[r2SCAN] (110)-oriented cubic MgNiPdIn surface (F-43m), spin polarization neglected: work function = 4.33 eV
[r2SCAN] monoclinic Ba5Sr7Sc2In2Ir4O24 (P2), spin polarization neglected: density = 7.15 g/cm³, cohesive energy = 5.51 eV/atom
[r2SCAN] orthorhombic La2NiCu2 (Cmcm): shear modulus = 14 GPa, Young's modulus = 39 GPa
[r2SCAN] Ta2W2As (Imm2): density = 15.77 g/cm³, energy above competing phases = 152 meV/atom, cohesive energy = 7.12 eV/atom, states at Fermi level = 0.53 per eV per atom
[RPBE] (100)-oriented cubic HfMo3C3 surface (Pm-3m): adsorption energy of whole N2 in RPBE = -0.23 eV
[HSE06] monoclinic Co7AuAs16O48 (C2/m): density = 5.90 g/cm³, energy above competing phases = 18 meV/atom
[r2SCAN] triclinic KMo2O4 (P-1): volume = 13.5 Å³ per atom
[LDA] orthorhombic NbRuSi2 (Pnma): density = 7.49 g/cm³, energy above competing phases = 3 meV/atom, states at Fermi level = 0.37 per eV per atom
[HSE06] tetragonal Li8OS3 (I4/mmm): theoretical band gap = 4.25 eV
[r2SCAN] (100)-oriented orthorhombic LuRhO3 surface (Pnma), on: cation (remark: with the H2O split): adsorption energy of H2O on a metal or metalloid ion = -2.38 eV
[r2SCAN] Fe14Pd44BeSi (Pm): net moment = 1.02 μB per atom
[r2SCAN+rVV10] rhombohedral K2LaSb4O12Cl (R-3): volume = 16.8 Å³ per atom
[r2SCAN] trigonal Sc3CO2 (P-3m1): volume = 11.7 Å³ per atom
[r2SCAN] orthorhombic Ti2RuO6 (Pmma): volume = 10.5 Å³ per atom
[r2SCAN+rVV10] rhombohedral CaAl2As2 (R-3m): shear modulus = 45 GPa, Young's modulus = 109 GPa
[r2SCAN] rhombohedral Na3LiSi3B9 (R-3m): share of the equilibrium shape on its main form of face = 72 %, flatness of the equilibrium shape = 5.19, elongation of the equilibrium shape = 1, sphericity of the equilibrium shape = 0.61